Simulation summary

Sr2CaInN (P4/mmm) by GGA-PBEsol (remark: without LO-TO splitting) -> ω_max(Γ) 268 cm-1
HfSSe (P3m1), -2.4% biaxial strain in the (0001) plane by r2SCAN+D3(BJ) -> ε_zz (z normal to the (0001) plane) 0.979 %
orthorhombic TiW4Ta3 (No. 25) by GGA-PBEsol -> lowest ω_opt(Γ) (< 0 if imaginary) 76.64 cm-1, λ 0.739, mean free path of electrons at room temperature 1.870 nm
trigonal AlCo2Ge2 (No. 164) by HSE -> formation enthalpy -0.10 eV per atom
orthorhombic PbHf3O8 (No. 71) by PET-MAD-S 1.6 (machine-learned potential) -> highest Γ-point phonon frequency of the simulation cell 773.0 cm-1
orthorhombic Au2PdTi (No. 59) by vdW-DF-C09 (remark: doubtful: it includes the strain energy of another functional's geometry) -> formation enthalpy -0.48 eV per atom
Cd4HgS5 (R3m) by GGA-PBEsol -> bulk elastic modulus 61 GPa
MoSbBi (I4/mmm), +1% biaxial strain in the (001) plane by HISS -> calculated bandgap energy 0.00 eV